{"compound": "MoSe₂", "space_group": "P-6m2", "system": "temperature: 300, bands: hse06, doping: 19", "method": "Boltzmann transport at a constant relaxation time (r2SCAN's bands fitted to HSE06's, with spin-orbit coupling)", "thermopower at n = 10¹⁹ cm⁻³ and T = 300 K within the constant scattering time approximation [uV/K]": -353, "electron inertial (conductivity) effective mass at 300 K for n = 10¹⁹ cm⁻³ [m_e]": 0.56, "Fermi surface complexity factor at an electron concentration of 10¹⁹ cm⁻³ and 300 K": 4.6, "maximum n-type power factor at 300 K (τ = 10 fs) [μW/(cm K²)]": 17.2, "maximum n-type power factor along the best axis at 300 K (τ = 10 fs) [μW/(cm K²)]": 20.0, "n-type power factor anisotropy at 300 K (best-axis peak over worst-axis value at the same doping)": 1.3}
{"compound": "CsSbO₂", "space_group": "C2/c", "system": "temperature: 300, bands: hse06, doping: 19", "method": "Boltzmann transport at a constant relaxation time (r2SCAN's bands fitted to HSE06's, with spin-orbit coupling)", "thermopower at n = 10¹⁹ cm⁻³ and T = 300 K within the constant scattering time approximation [uV/K]": -353, "electron inertial (conductivity) effective mass at 300 K for n = 10¹⁹ cm⁻³ [m_e]": 0.93, "Fermi surface complexity factor at an electron concentration of 10¹⁹ cm⁻³ and 300 K": 2.2, "maximum n-type power factor at 300 K (τ = 10 fs) [μW/(cm K²)]": 9.4, "maximum n-type power factor along the best axis at 300 K (τ = 10 fs) [μW/(cm K²)]": 13.1, "n-type power factor anisotropy at 300 K (best-axis peak over worst-axis value at the same doping)": 2.0}